Calculated properties

Task: estimate the HSE06 hybrid DFT result for CuAgAs2O4 (No. 1) (remark: doubtful: it includes the strain energy of another functional's geometry).
Answer: ΔH_mix relative to CuAsO2 (C2) and AgAsO2 (C2) 20.30 meV/atom